First-principles data

Compound  Space group  System  Theory  ¹⁷O quadrupolar coupling constant CQ [MHz]  Integrated spin magnetization in the atom's Voronoi volume [electrons]
alpha-quartz SiO2  P3221  C on O's site, charge -1, spin 1/2, about C1 symmetry, nucleus: O with 2 Si at 1.60 to 1.65 Å, 2.81 Å from the atom with the most spin  r2SCAN on HSE06 geometries  -4.74  0.031